r2SCAN with half a core hole run on amorphous Ga-Zn oxide (Ga:Zn = 1:5), O atom (neighbours Ga at 1.85 Å (which has 4 O), Zn at 1.91 Å (4 O), Zn at 1.98 Å (4 O), Zn at 2.40 Å (4 O)), defect-free, quenched sample 5, 1 eV broadening, energy scale calibrated to ZnO's measured peak (remark: such values missed their lab check; a learned potential made the glass) finished: oxygen K-edge XAS onset (0.25 Mb cross-section threshold) = 532.42 eV, normalized first moment of the O K-edge XAS spectrum over 528–548 eV = 539.17 eV, 1st peak energy in O K-XANES (of 4 peaks) = 534.3 eV, hν at the 2nd of 4 O K-edge absorption maxima = 537.7 eV, energy of the 3rd of 4 absorption maxima at the oxygen K edge = 541.8 eV, E_peak (O K-edge XAS, peak 4 of 4) = 545.9 eV
r2SCAN with half a core hole run on amorphous In-Zn-O with In:Zn = 5:1, O atom (neighbours In at 2.09 Å (which has 5 O), In at 2.11 Å (5 O), In at 2.35 Å (6 O), In at 2.39 Å (6 O)), pristine, quenched model 2, 1 eV broadening, energies calibrated against the measured ZnO peak (remark: such values missed their lab check; a learned potential made the glass) finished: oxygen K-edge XAS onset (0.25 Mb cross-section threshold) = 531.56 eV, normalized first moment of the O K-edge XAS spectrum over 528–548 eV = 538.03 eV, 1st peak energy in O K-XANES (of 2 peaks) = 533.6 eV, hν at the 2nd of 2 O K-edge absorption maxima = 536.2 eV
LAK with a full core hole on r2SCAN geometries run on amorphous In-Ga-Zn oxide (In:Ga:Zn = 4:1:1), random O atom, defect-free (remark: such values missed their lab check; a learned potential made the glass) finished: O K-edge XANES onset at 0.25 Mb (mean of the 3 sites with 2 In and 2 Zn nearest neighbours, broadened by 1 eV, energy scale aligned to the measured ZnO peak) = 532.02 eV, mean O K-edge absorption onset over the 6 sites bonded to 3 In (cross-section threshold 0.25 Mb, 1 eV broadening, calibrated to the measured ZnO peak) = 531.16 eV, O K-edge XANES onset at 0.25 Mb (mean of the 4 sites with 3 In and 1 Ga nearest neighbours, broadened by 1 eV, energy scale aligned to the measured ZnO peak) = 532.02 eV, O K-edge XANES onset at 0.25 Mb (mean of the 12 sites with 3 In and 1 Zn nearest neighbours, broadened by 1 eV, energy scale aligned to the measured ZnO peak) = 531.65 eV, mean O K-edge absorption onset over the 8 sites bonded to 4 In (cross-section threshold 0.25 Mb, 1 eV broadening, calibrated to the measured ZnO peak) = 531.45 eV, mean O K-edge NEXAFS onset of the 3 sites having 1 In, 1 Ga and 1 Zn as bonded neighbours (threshold of 0.25 Mb, spectra broadened by 1 eV and calibrated to the experimental peak of ZnO) = 532.19 eV
LAK with a full core hole on r2SCAN geometries run on In-Ga-Zn oxide (amorphous, 1:4:1 metal atomic ratio), O atom (neighbours Ga at 1.80 Å (which has 4 O), Ga at 1.85 Å (4 O), In at 2.31 Å (6 O)), pristine, quenched model 6, 1 eV broadening, energies calibrated against the measured ZnO peak (remark: such values missed their lab check; a learned potential made the glass) finished: oxygen K-edge XAS onset (0.25 Mb cross-section threshold) = 532.27 eV, normalized first moment of the O K-edge XAS spectrum over 528–548 eV = 538.43 eV, 1st peak energy in O K-XANES (of 3 peaks) = 534.7 eV, hν at the 2nd of 3 O K-edge absorption maxima = 537.9 eV, energy of the 3rd of 3 absorption maxima at the oxygen K edge = 542.6 eV